Computed values

## ordered InTe₀.₅Se₀.₅ [Cm], arsenic-on-selenium substitution (AsSe), 1 in 9
rVV10 results
calculated widest band gap in the vicinity of the Fermi level: 0.268 eV
calculated E_LUMO − E_HOMO: 0.000 eV

## intermetallic RhAuIn₄, (101) thin film, about 7 Å thick ({111} on the underlying cubic axes), with Al for the outermost In
PBEsol results
remark: doubtful
DOS near EF (about ±0.2 eV): 0.607 states/eV per atom

## intermetallic Ni₈Al(001) slab [I4/mmm], 5.2 Å film
r²SCAN results
remark: doubtful: it includes the strain energy of another functional's geometry
surface energy per unit area: 2.51 J m⁻²

## ordered Ga₀.₂Al₀.₈Sb(100) slab [I-4m2], 6.5 Å film
TASK results
E_vac − E_VBM: 5.07 eV

## BeAg2SnTe4 [I-4]
HSE06 results
cell volume per atom: 30.3 A^3/atom

## magnesium vanadium oxide MgVO₃ [Cmcm]
r²SCAN results
net magnetic moment μ: 0.20 Bohr magnetons per atom

## lutetium vanadium oxide LuVO₃ [Pnma], (001) surface plane, 10.3 Å film
HSE06 results
E_vac − E_VBM: 4.60 eV

## Cu2AlBS4 [I-4], (100) surface, 7.6 Å film
HSE06 results
surface energy per unit area: 1.11 J m⁻²

## ruthenium, aluminum substitutional (AlRu), 1 in 36
r²SCAN+D3(BJ) results
DOS near EF (about ±0.4 eV): 0.798 states/eV per atom

## LaCoRhPt3 [Imma]
HSE12s results
remark: not the ground state
cell volume per atom: 18.1 A^3/atom

## beta-strontium orthosilicate, niobium-on-silicon substitution (NbSi), 1 in 4
AM05 results
remark: doubtful: it includes the strain energy of another functional's geometry
energy of substitution: 3.54 eV

## intermetallic MoRu₄Al₃ [I4/mmm], neutral molybdenum vacancy defect (VMo), 32-atom cell, from the pure elements
PBEsol results
remark: doubtful
E_f: 3.90 eV

## RbGaSbH [P3m1], neutral native rubidium interstitial (Rbᵢ), 36-atom cell, from the pure elements
PET-OMat-S (machine-learned potential) results
E_f: 1.41 eV

## intermetallic SrY₂Ni₄Ga₂(001) slab [C2/m], 7.8 Å film
HSE06 results
remark: doubtful
DOS near EF (about ±0.2 eV): 0.518 states/eV per atom

## W2IrRh3Al2 [I4mm]
PET-MAD-S 1.6 (machine-learned potential) results
aggregate shear-wave velocity VS: 3.061 km/s
ΘD (elastic): 419.5 K

## RuH [Fm-3m], Mn substituting for Ru, 1 in 16
HSE06 results
DOS near EF (about ±0.4 eV): 0.410 states/eV per atom
spin polarization near the Fermi level: -8.72 %
cell spin magnetic moment: 2.805 μB
largest atomic spin magnetic moment: 3.841 μB

## Mn3WO6 [R3], neutral Mn vacancy (site 2 of 3), 40-atom cell, from the pure elements
AM05 results
remark: doubtful: it includes the strain energy of another functional's geometry
E_f: 0.67 eV

## BaP₂O₄H₄ [Ccce], neutral interstitial copper (Cuᵢ), 44-atom cell, from the pure elements
HSE06+D3(BJ) results
remark: doubtful: it includes the strain energy of another functional's geometry
E_f: 3.82 eV

## intermetallic Mo₃Ru₂Ni(11-20) slab [P-6m2], 8.2 Å film
r²SCAN+rVV10 results
surface energy per unit area: 3.04 J m⁻²

## zirconium cobalt selenide Zr₆CoSe₂ [P31m], neutral selenium vacancy defect (VSe), 27-atom cell, from the pure elements
PBEsol results
E_f: 4.66 eV

## Y₂Sc₄InGaC₂ [I4/mmm]
optB86b-vdW results
E_mix (ref. YSc₂InC and YSc₂GaC, both P4/mmm): 3.075 meV atom⁻¹

## intermetallic BaIr₂(001) slab [P4₃32], 10.0 Å film
LDA results
DOS near EF (about ±0.2 eV): 0.695 states/eV per atom

## intermetallic La₃Y₂Au₃(001) slab [Immm], 10.9 Å film
HSE06 results
DOS near EF (about ±0.2 eV): 1.042 states/eV per atom

## Bi₂InS₄Cl(010) slab [C2/m], 5.8 Å film
LDA results
remark: doubtful: it includes the strain energy of another functional's geometry
surface energy per unit area: 0.77 J m⁻²